Computed values

RPBE ΔSCF on r2SCAN+rVV10 geometries gives a surface Ni atom (bonded to H and 5 Si, and to Si of the adsorbate; 0.2 Å above the adsorbate-free surface's top heavy atom) beside intact adsorbed trisilylamine on pristine (010) facet of Pnma NiSi (smallest lattice constant b) (coverage 0.89 × 10¹⁴ cm⁻²) (remark: its lab check passed, but had no case like this; the thin slab distorts; the surface is metastable, as it has a lower form; partly dissociated, with a bond stretched by over 18%; at best metastable, as a reacted form is lower) a Ni 2p3/2 core-level shift with respect to the substrate line of -0.54 eV.